Calculated properties

monoclinic HfO₂ in P2₁/c, No. 14, vacancy–La defect pair (v_O–La_Hf), O site, CN = 3 (Hf), d_avg = 2.08 Å, M = 1 μB (q = 0), 0 μB (q = -1) | DD-r2SCAN (remark: such barriers missed their lab check, and real ones can be far lower) | classical electron trapping barrier from configuration-coordinate potential energy curves, defect charge 0 before capture 0.09 eV | Marcus barrier for electron capture in charge state 0 0.07 eV
amorphous phase of In-Ga-Zn-O with 10:1:1 cation stoichiometry, O atom (bonded to 4 In; 3.95 Å from the defect) at interstitial H (charge +1; as a hydroxyl; nearest metals Zn at 2.4 Å, In at 2.6 Å, Ga at 2.6 Å, In at 2.7 Å and In at 2.8 Å) | r²SCAN (remark: not checked against measurements; a learned potential made the glass; without the cell's charged background, about 0.2 eV higher per unit of positive charge; with the core hole its sign may differ) | O 1s binding energy shift in the initial-state approximation, relative to the O mean in the pristine film -0.25 eV | change in the atom's initial-state O 1s binding energy on introducing the defect 0.01 eV
gamma-SrRh₂As₂, at the r2SCAN equilibrium geometry | HSE06 | product of bulk resistivity and electron mean free path for current along a, with constant mean free path 17.7 ×10⁻¹⁶ Ω m² | ρ₀λ product along c (constant mean free path approximation) 14.9 ×10⁻¹⁶ Ω m² | resistivity times electron mean free path (same λ for all states, from the directional mean of the conductivity) 16.7 ×10⁻¹⁶ Ω m²
RhHCl₂* → RhCl₂* + H* on Rh(111) | harmonic transition-state theory on rev-vdW-DF2 (remark: this method missed its lab check on barriers) | base-10 logarithm of the forward reaction rate constant in s⁻¹ at 200 °C 13.0 | base-10 logarithm of the forward reaction rate constant in s⁻¹ at 300 °C 13.0 | base-10 logarithm of the forward reaction rate constant in s⁻¹ at 400 °C 13.0 | log10(k_rev/s⁻¹) at 300 °C, per site at unit coverages 12.4
Si₃N₄ in P6₃/m, No. 176, β-Si₃N₄ prototype, uniaxial strain εzz with z ⊥ (101̄0), εxx = εyy = εxy = 0 | r²SCAN (remark: on a k-mesh that may miss the band edges) | calculated band gap at 0% tensile strain 4.99 eV | calculated band gap at 1.2% tensile strain 5.04 eV | calculated band gap at 3% tensile strain 5.05 eV | calculated band gap at 6% tensile strain 4.69 eV | calculated band gap at 9% tensile strain 4.12 eV | calculated band gap at 12% tensile strain 3.48 eV
amorphous SiO₂ slab bearing 4.1 OH per square nanometer of surface, band of the umbrella of CH3 bonded to Si (3 modes per cell) at the reacting site after the step O-H* + SiMe3Cl → O-SiMe3* + HCl, computational cell 1.5 nm² in area | rev-vdW-DF2 (remark: such values missed their lab check in r2SCAN+rVV10; one small patch, and a learned potential made the glass; the product may have lower forms) | intensity-weighted average harmonic wavenumber 1238 1/cm
fcc Cu(111) / L10 TiAl(101) junction, bottom-to-top order, 18:7 surface-cell match, maximum strain 1%, 19° twist between close-packed rows of successive crystals | LDA + Landauer transport (remark: the same calculation in r2SCAN missed its lab check on sharp joins of pure metals; an idealized interface; its magnetic state is unsure) | spin-up channel area-specific resistance 2.22 fΩ m² | RA_↓ 2.22 fΩ m²
gaseous LaCl2(PH3), name: dichloro(phosphine)lanthanum | ωB97M-V//ωB97X-D3(BJ) (remark: not checked against measurements) | IE_ad 5.28 eV